amorphous InGaZnO4 (cooled at 270 K/ps), O atom (neighbours Ga at 1.90 Å (which has 5 O), Ga at 2.00 Å (5 O), In at 2.16 Å (4 O); 3.54 Å from the defect) at an O vacancy holding one H (charge 0; as H on metal; the missing O was bonded to 2 In and 1 Ga; nearest metals In at 2.0 Å, Zn at 2.2 Å, Zn at 2.6 Å, Zn at 2.7 Å and Ga at 2.9 Å)
functional: r2SCAN
remark: not checked against measurements; a learned potential made the glass; it may ionize in a larger cell
isotropic ¹⁷O hyperfine constant a_iso: -65.3 MHz
smallest-magnitude principal component of the oxygen-17 hyperfine interaction: -54.4 MHz
intermediate-magnitude principal value of the ¹⁷O hyperfine tensor: -54.8 MHz
¹⁷O hyperfine coupling Azz (largest-magnitude principal value): -86.6 MHz

a-SiO2 slab with 4.1 surface OH per nm², bis(cyclopentadienyl)ruthenium adsorbed on a full inhibitor layer of butylphosphonic acid (bound by BuPO3H2 + OH* → PC4H10O3* + H2O; 3.4 per nm²), less one molecule per cell,, A = 1.45 nm², P = 10 Pa
functional: transition-state theory on r2SCAN+rVV10
remark: not checked against measurements; one patch of a glass that a learned potential made; the slab has a lower form; with estimated vibrations
log10 θeq of the intact molecule at 250 °C, neglecting reactions: -4.5

CO/Ru(10-15), slab area 1.35 × 10⁻¹⁴ cm² per cell
functional: RPBE//rev-vdW-DF2
remark: the surface itself rearranges; a forced packing, past saturation
ΔE_ads per adsorbate (mean, 18.5 nm^-2, negative = exothermic): -0.43 eV

H-terminated Si(001)-(2×1) with rebonded SB steps, reaction Si2H6(g) + H* → Si2H5* + H2(g) (exchange with a surface group; the molecule's Si atom gives one of its own H atoms to the leaving group, and takes the surface's) at a surface Si atom that is rebonded to a step, slab model with a 4.73 nm² lateral cell
functional: HSE06-D3(BJ)//r2SCAN+rVV10
remark: not checked against measurements
E_ads before reaction (negative = bound): -0.56 eV
reaction energy after desorption of the gaseous product, relative to the separated reactants: -0.49 eV
reaction energy from separated reactants to adsorbed products, before desorption: -0.56 eV
energy cost of desorbing the gaseous product from the surface: 0.08 eV

α-Al2O3, substitutional Cu impurity at the Al site, charge +1, spin 1/2, about C1 symmetry, nucleus: Al with 6 O at 1.84 to 1.96 Å, 2.81 Å from the atom with the most spin
functional: HSE06
aluminum-27 nuclear quadrupole coupling eQV_zz/h: -1.91 MHz
EFG asymmetry (Vxx − Vyy)/Vzz: 0.76
N↑ − N↓ in the atom's Voronoi cell: -0.002 electrons
integrated s spin density inside the atomic PAW sphere: -0.001 electrons
Np↑ − Np↓ in the atom's PAW sphere: -0.001 electrons
d-projected spin magnetization within the atom's PAW sphere: -0.001 electrons

slab model of the orthorhombic Pca21 HfO2 (111) surface (free-standing, 4 cation layers), polar c axis, 1 O²⁻ moved from the negative face to the positive face per 1×2 surface supercell of 90 Å²
functional: r2SCAN+rVV10
remark: not checked against measurements
mean cation–O bond length for 2-coordinate O on the positively polarized surface: 2.00 Å
average Bader charge of 2-fold coordinated O on the positive polar surface: -1.26 e
mean cation–O bond length for 3-coordinate O on the positively polarized surface: 2.14 Å
average Bader charge of 3-fold coordinated O on the positive polar surface: -1.33 e
mean cation–O bond length for 4-coordinate O on the positively polarized surface: 2.21 Å
average Bader charge of 4-fold coordinated O on the positive polar surface: -1.35 e

reaction Mo(N(CH3)2)4* + H* → Mo(N(CH3)2)3* + HN(CH3)2* on Mo(110) precovered with 11.4 H per nm², slab area 1.75 × 10⁻¹⁴ cm² per cell
functional: rev-vdW-DF2
remark: this method missed its lab check on clean surfaces' barriers
E_act vs. separately adsorbed reactants: 1.39 eV

4H-SiC, substitutional Ru impurity at the C site, 4H polytype, quasi-cubic C site, charge q = 0, defect density 1 × 10²⁰ cm⁻³
functional: PBEsol (partly with r2SCAN force constants) + T-matrix and Boltzmann transport
remark: the same calculation in r2SCAN missed its lab check; from a small supercell, whose images affect the defect strongly
average defect scattering rate of 2 THz phonons from mass contrast alone: 1.1 ns⁻¹
average defect scattering rate of 3 THz phonons from mass contrast alone: 8.1 ns⁻¹
average defect scattering rate of 4 THz phonons from mass contrast alone: 55 ns⁻¹
average defect scattering rate of 6 THz phonons from mass contrast alone: 290 ns⁻¹
average defect scattering rate of 8 THz phonons from mass contrast alone: 74 ns⁻¹
average defect scattering rate of 12 THz phonons from mass contrast alone: 75 ns⁻¹